DFT results

[r2SCAN+rVV10] rhombohedral PdCoO₂(0001) grown on cubic ZnAl₂O₄(111): minimum interfacial distance = 2.15 Å
[r2SCAN+rVV10] cubic CdSe(110) grown on cubic Y₃Al₅O₁₂(110): minimum interfacial distance = 2.15 Å
[r2SCAN+rVV10] fcc Al(111) grown on monoclinic NbAs₂(001), lattice match 4: minimum interfacial distance = 2.69 Å, ΔΦ (Al relative to NbAs₂) = 0.0276 eV
[r2SCAN+rVV10] cubic Ir(100) grown on cubic CaS(100): minimum interfacial distance = 2.46 Å, interface dipole potential step ΔV = 2.73 eV
[r2SCAN+rVV10] δ-NbN(100) grown on cubic Li₂Te(110): minimum interfacial distance = 2.11 Å, interface dipole potential step ΔV = -0.539 eV
[r2SCAN+rVV10] orthorhombic SrNbO₃(100) grown on rhombohedral RbLaSe₂(101̄4): minimum interfacial distance = 2.32 Å, interface dipole potential step ΔV = 1.45 eV
[r2SCAN+rVV10] fcc Ag(100) grown on half-Heusler HoNiSb(100): minimum interfacial distance = 2.56 Å, interface dipole potential step ΔV = 0.613 eV
[r2SCAN+rVV10] fcc Cu(100) grown on tetragonal BaZrN₂(001): minimum interfacial distance = 2.01 Å, interface dipole potential step ΔV = 2.85 eV
[r2SCAN+rVV10] P-6m2 TaN(10-10) on I-43d Bi4Si3O12(110): minimum interfacial distance = 1.88 Å, interface dipole potential step ΔV = 1.36 eV
[r2SCAN+rVV10] rhombohedral LiPb(101̄1) grown on orthorhombic Y₃TaO₇(010): minimum interfacial distance = 1.83 Å, interface dipole potential step ΔV = 0.317 eV
[r2SCAN+rVV10] cubic ScS(100) grown on cubic Bi₂Sn₂O₇(110): minimum interfacial distance = 1.94 Å, interface dipole potential step ΔV = -1.26 eV
[r2SCAN+rVV10] orthorhombic V₂B₃(010) grown on hexagonal WSe₂(0001): minimum interfacial distance = 2.44 Å, interface dipole potential step ΔV = 0.226 eV
[r2SCAN+rVV10] hcp Tl(0001) grown on orthorhombic InS(101): minimum interfacial distance = 3.01 Å, interface dipole potential step ΔV = -0.861 eV
[r2SCAN+rVV10] monoclinic CuAl(001) grown on orthorhombic SiSe₂(010): minimum interfacial distance = 2.43 Å, interface dipole potential step ΔV = 0.404 eV
[r2SCAN+rVV10] bcc Nb(110) grown on cubic Ge(110): minimum interfacial distance = 2.65 Å, interface dipole potential step ΔV = 0.0735 eV
[r2SCAN+rVV10] cubic ScPt(111) grown on rhombohedral Cs₂O(0001): minimum interfacial distance = 3.27 Å, interface dipole potential step ΔV = 2.70 eV
[r2SCAN+rVV10] Pm-3m PrMg(110) on Pm-3m SrTiO3(110), fit 2: minimum interfacial distance = 2.06 Å, interface dipole potential step ΔV = -0.382 eV
[r2SCAN+rVV10] C40 NbGe₂(0001) grown on hexagonal MoS₂(0001): minimum interfacial distance = 2.71 Å, interface dipole potential step ΔV = -0.468 eV
[r2SCAN+rVV10] Fm-3m TiN(100) on Ima2 Sr2In2O5(100): minimum interfacial distance = 1.72 Å
[r2SCAN+rVV10] rock-salt InTe(111) grown on hexagonal SrAgP(0001): minimum interfacial distance = 2.62 Å, interface dipole potential step ΔV = 2.37 eV
[r2SCAN+rVV10] bcc Na(110) grown on β-Ta₂N(0001), lattice match 2: minimum interfacial distance = 2.28 Å
[r2SCAN+rVV10] cubic TiC(100) grown on orthorhombic Te₂SO₇(010): minimum interfacial distance = 2.24 Å, interface dipole potential step ΔV = -0.180 eV
[r2SCAN+rVV10] fcc Al(100) grown on PbFCl-type NdOCl(001): minimum interfacial distance = 3.19 Å, interface dipole potential step ΔV = 0.331 eV
[r2SCAN+rVV10] orthorhombic PtGe₂(010) grown on α-SnWO₄(010): minimum interfacial distance = 1.89 Å, interface dipole potential step ΔV = 0.917 eV
[r2SCAN+rVV10] fcc Ag(110) grown on anti-Ruddlesden-Popper Ca₄P₂O(110), lattice match 3: minimum interfacial distance = 2.38 Å, interface dipole potential step ΔV = 2.53 eV
[r2SCAN+rVV10] Im-3m Mo(110) on P42/nmc Zn3P2(001): minimum interfacial distance = 2.38 Å, interface dipole potential step ΔV = 1.51 eV
[r2SCAN+rVV10] tetragonal FeNi(100) grown on cubic Mg₂Sn(110), lattice match 2: minimum interfacial distance = 2.50 Å, interface dipole potential step ΔV = 0.570 eV
[r2SCAN+rVV10] fcc Cu(110) grown on trigonal Ge₂As₂Te₅(0001): minimum interfacial distance = 2.57 Å, interface dipole potential step ΔV = 0.287 eV
[r2SCAN+rVV10] P-6m2 ZrTe(11-20) on P3121 BaZnO2(10-10): minimum interfacial distance = 1.95 Å, interface dipole potential step ΔV = 0.492 eV
[r2SCAN+rVV10] tetragonal Sn(110) grown on monoclinic Mg₃P₂O₈(011): minimum interfacial distance = 2.20 Å, interface dipole potential step ΔV = -0.111 eV
[r2SCAN+rVV10] fcc Ag(110) grown on monoclinic HfS₃(001): minimum interfacial distance = 2.61 Å, interface dipole potential step ΔV = -0.624 eV
[r2SCAN+rVV10] cubic NiAl(110) grown on tetragonal BaMoO₄(001): minimum interfacial distance = 1.86 Å, interface dipole potential step ΔV = 1.55 eV